DFT results

The (010) surface of wurtz-stannite AgCd2GaSe4 in Pmn21 (ending in Se over Ag) was studied in r2SCAN+rVV10, where its specific surface energy equals 0.5 J m⁻².

monoclinic Cu2SiSe3 (010) in Cc, #9 (top layer CuSiSe2, then CuSe) was studied in r2SCAN meta-GGA, where its specific surface energy equals 0.4 J m⁻².

V2GeC MAX phase (10-10) (top layer Ge (out of V2Ge), then 2 V (out of V2Ge) and 2 C) was studied in r2SCAN meta-GGA, where its specific surface energy equals 1.9 J m⁻².

Within r2SCAN meta-GGA, tetragonal Pd5CrAs (001) in P4/mmm, #123 (top layer a half layer of As, then 2 Pd) is found to have a specific surface energy of 1.2 J m⁻².

tetragonal MnMgSe2 (001) in P-4m2, #115 (top layer a half layer of Mg, then Se) was studied in r2SCAN+rVV10, where its specific surface energy equals 0.9 J m⁻².

monoclinic Ti5MgO10 (001) in P2_1/m, #11 (top layer 2 O, then MgO) was studied in r2SCAN meta-GGA, where its specific surface energy equals 0.9 J m⁻².

Within r2SCAN meta-GGA, hexagonal SnMgNa2 (0001) in P6_3/mmc, #194 (top layer Na, then MgSn) is found to have a specific surface energy of 0.2 J m⁻².

Within r2SCAN+rVV10, monoclinic lanthanum diarsenide (102) in P2_1/c, #14 (top layer LaAs2, then LaAs2) is found to have a specific surface energy of 1.1 J m⁻².